Within DFT (PBEsol), monoclinic AuAgK₄SbP (space group Cm, monoclinic) is found to have an effective mass of electrons of 0.31 m_e. Within DFT (PBEsol), B3PAsSb (space group P3m1) is found to have an effective mass of electrons of 0.32 m_e. Within vdW-DF, In2Ga2SSe3 (space group P3m1) is found to have an effective mass of electrons of 0.12 m_e. orthorhombic InCsOS (space group Pmm2, orthorhombic) was studied in DFT (PBE), where its effective mass of electrons equals 0.29 m_e. hexagonal SnZnSe₂ (tin zinc selenide) (space group P6̄m2, hexagonal) was studied in rev-vdW-DF2, where its effective mass of electrons equals 0.49 m_e. Within DFT (PBE), orthorhombic SnGeO₂ (space group Cmc2₁, orthorhombic) is found to have an effective mass of electrons of 0.44 m_e. Within DFT (PBE), rhombohedral CdZnSn₂O₆ (cadmium zinc tin oxide) (space group R3, rhombohedral) (+3% shear strain between [11-20] and [0001]) is found to have an effective mass of electrons of 0.16 m_e. CsCl-type RbCl (-0.5% biaxial strain in the (110) plane) was studied in DFT (PBE), where its effective mass of electrons equals 0.37 m_e. Measurements on unstrained RbCl (Fm-3m) find an electron mass of 1.03 m_e (polaron mass, cyclotron resonance).